Calculated properties

| compound | space group | case | method | net magnetic moment μ [μ_B/atom] |
|---|---|---|---|---|
| Pd2Co3Pt2Ni | I-4m2 | biaxial ε_∥ = +0.75%, (100) plane | PBEsol | 1.0 |